Calculated properties

crystal & space group & functional & ΔH_f [eV per atom] \\
\hline
Y2IrPdSi4 & Amm2 & r²SCAN & -0.9 \\
TlSbCl4 & P2_1/c & r2SCAN+rVV10 & -1.1 \\